DFT results

amorphous Al2O3 with 7.2 OH per nm², C atom (bonded to 2 F, and to O and Al of the surface) of intact adsorbed CF2, coverage 0.90 per nm²
functional: HSE06 ΔSCF on r²SCAN+rVV10 geometries
remark: its lab check passed, but had no case like this; one small patch, and a learned potential made the glass; the surface is metastable, as it has a lower form; at best metastable, as a reacted form is lower; a bond of the surface opens
core-level C 1s binding energy (from the vacuum level of the adsorbate-free surface, calibrated to one measured line): 294.49 eV

amorphous Si3N4 with 4.3 NH2 and 4.3 NH per nm², reaction N-H* + Si(nBu)(OH)3 → N-Si(nBu)(OH)2* + H2O (Si(nBu)(OH)3 = butyltrihydroxysilane), 1.16 nm² cell, gas at 10 Pa
functional: transition-state theory on HSE06-D3(BJ)//r²SCAN+rVV10
remark: r2SCAN+rVV10 missed its lab check on sticking probabilities; its edge-sharing tetrahedra may be unusually reactive; one patch of a glass that a learned potential made; the slab has a lower form; with estimated vibrations
log10 of the net rate per site in s⁻¹, ignoring competing reactions (150 °C): -7.0
log10 of the net rate per site in s⁻¹, ignoring competing reactions (250 °C): -5.3
log10 of the net rate per site in s⁻¹, ignoring competing reactions (350 °C): -5.1
log10 of the net rate per site in s⁻¹, ignoring competing reactions (450 °C): -4.9

Si⁺ + NH⁻ ion-pair channel of gas-phase HNSi under electron impact, parent molecule: iminosilylene
functional: r²SCAN-D4//ωB97X-D3(BJ)
remark: not checked against measurements
thermochemical threshold energy at 0 K: 14.30 eV

amorphous InGaZnO_x (In/Ga/Zn molar ratio 1/3/2), O atom (bonded to 1 Ga and 2 Zn; 2.76 Å from the defect) at an O vacancy (charge +2; the missing O was bonded to 1 In, 1 Ga and 1 Zn; nearest metals Zn at 2.4 Å, In at 2.9 Å, Ga at 3.2 Å, Ga at 3.3 Å and Ga at 3.4 Å)
functional: r2SCAN meta-GGA
remark: such values missed their lab check; a learned potential made the glass
quadrupole coupling C_Q of ¹⁷O: -4.86 MHz
field-gradient asymmetry η: 0.68